Simulation summary

aqueous deprotonation reaction [Mn(C<sub>3</sub>H<sub>3</sub>O<sub>4</sub>)(H<sub>2</sub>O)<sub>4</sub>]⁺ → [Mn(C<sub>3</sub>H<sub>2</sub>O<sub>4</sub>)(H<sub>2</sub>O)<sub>4</sub>] + H⁺, ligand, in any protonation state: malonate
functional: r2SCAN-D4/SMD//B3LYP-D4 with no outer waters and a literature proton hydration energy
remark: the same calculation in ωB97M-V/SMD missed its lab check; the method's mean absolute error on like measurements is 4.0 log units
negative base-10 logarithm of the acid dissociation constant at 25 °C: 1.9

the aqueous equilibrium [MoOF(OH)3(H2O)]⁻ ⇌ [MoOF(OH)4]²⁻ + H⁺
functional: PBE0-D3(BJ)/SMD//B3LYP-D4 with 12 explicit outer waters
remark: the same calculation in ωB97M-V/SMD missed its lab check; the method's mean absolute error on like measurements is 2.2 log units
negative base-10 logarithm of the acid dissociation constant at 25 °C: 8.4

acid dissociation [Mg(SO<sub>4</sub>)(H<sub>2</sub>O)<sub>5</sub>] ⇌ [Mg(SO<sub>4</sub>)(OH)(H<sub>2</sub>O)<sub>4</sub>]⁻ + H⁺ in water, ligand, in any protonation state: sulfate
functional: LC-ωPBE-D3(BJ)/SMD//B3LYP-D4 with no outer waters and a literature proton hydration energy
remark: the same calculation in ωB97M-V/SMD missed its lab check; the method's mean absolute error on like measurements is 4.1 log units
negative base-10 logarithm of the acid dissociation constant at 25 °C: 16.2

aqueous equilibrium [As(C2H4NO2)(OH)5]⁻ ⇌ [AsO3(C2H4NO2)]²⁻ + 2 H2O + H⁺, ligand, in any protonation state: glycinate
functional: ωB97M-V/SMD//B3LYP-D4 with 12 explicit outer waters plus a DLPNO-CCSD(T) correction found without them
remark: the same calculation in ωB97M-V/SMD missed its lab check; the method's mean absolute error on like measurements is 1.9 log units
negative base-10 logarithm of the acid dissociation constant at 25 °C: 2.7